Relaxed structures from a DFT study of the reaction SiH3Cl* → SiH3* + Cl* on Si-terminated TaSi2(10-12) precovered with 7.9 Br per nm²

They can include metastable forms and reference structures, such as a clean host or a free molecule. Learned potentials proposed many of the starting structures, and made any amorphous part.

A slab (Br12Si60Ta27), relaxed in rev-vdW-DF2 with the first 45 atoms held:
99
Lattice="14.3049 0 0 -4.6427 10.6756 0 0 0 25" pbc="T T F"
Si 10.787 1.638 6
Si 6.519 2.264 6.038
Si -0.298 5.197 6
Si 9.74 5.822 6.038
Si 2.923 8.755 6
Si -1.344 9.381 6.038
Si 13.721 0.529 6.488
Si 2.636 4.087 6.488
Si 5.857 7.646 6.488
Ta 8.317 0.564 6.88
Si 4.068 1.101 6.86
Ta 11.538 4.123 6.88
Si 7.289 4.66 6.86
Ta 0.454 7.681 6.88
Si 10.509 8.218 6.86
Ta 0.257 3.004 7.31
Ta 3.478 6.563 7.31
Ta 6.698 10.121 7.31
Ta 1.67 0.107 7.74
Ta 4.891 3.665 7.74
Ta 8.112 7.224 7.74
Si 9.069 3.049 7.759
Si -2.015 6.607 7.759
Si 1.205 10.166 7.759
Si 12.182 1.921 8.132
Si 1.098 5.48 8.132
Si 4.319 9.038 8.132
Si 6.761 2.045 8.581
Si 2.493 2.671 8.62
Si 9.981 5.604 8.581
Si 5.714 6.229 8.62
Si -1.103 9.162 8.581
Si 8.935 9.788 8.62
Si 9.695 0.936 9.069
Si -1.389 4.494 9.069
Si 1.831 8.053 9.069
Si 0.042 1.508 9.442
Si 3.263 5.067 9.442
Si 6.483 8.625 9.442
Ta 4.291 0.971 9.461
Ta 7.512 4.53 9.461
Ta 10.733 8.088 9.461
Ta 10.536 3.411 9.891
Ta -0.548 6.97 9.891
Ta 2.672 10.528 9.891
Ta 11.946 0.525 10.322
Si 5.048 3.477 10.326
Ta 0.866 4.077 10.282
Si 8.262 7.012 10.319
Ta 4.094 7.639 10.335
Si -2.82 10.56 10.306
Si 8.124 2.323 10.668
Si 11.388 5.865 10.706
Si 0.291 9.439 10.678
Si 12.798 3.132 11.117
Si 2.698 2.446 11.188
Si 1.719 6.648 11.186
Si 9.12 9.587 11.228
Si 4.929 10.226 11.242
Si 5.902 6.019 11.279
Si -2.19 8.475 11.736
Si 5.631 1.381 11.75
Si 8.91 4.924 11.777
Ta 0.306 1.452 11.935
Ta 6.768 8.516 11.938
Si 10.216 1.906 12.017
Ta 3.44 4.921 12.01
Si -0.68 5.432 12.093
Si 2.439 9.001 12.094
Ta 3.298 0.243 12.391
Ta 6.544 3.787 12.437
Ta 9.775 7.357 12.377
Ta 7.885 0.875 12.833
Ta 0.051 7.932 12.801
Si 12.294 1.308 12.901
Si 1.135 3.815 12.875
Ta 11.218 4.321 12.857
Si 4.494 8.001 12.937
Si -3.673 9.937 13.086
Si 4.133 2.785 13.209
Si 7.435 6.367 13.287
Si 8.799 3.149 13.542
Si -2.262 6.666 13.47
Si 0.917 10.236 13.456
Si 1.403 5.997 13.839
Si -0.938 3.164 13.967
Si 4.62 9.915 14.267
Br 7.076 10.01 14.315
Br 4.016 6.203 14.373
Br 3.005 1.408 14.898
Br 9.917 8.675 14.923
Br 5.776 3.598 15.043
Br 6.562 0.44 15.327
Br 10.081 3.933 15.333
Br -1.134 7.708 15.284
Br 7.365 6.495 15.598
Br -0.737 2.307 16.079
Br 1.319 5.284 16.058
Br 4.558 9.189 16.445
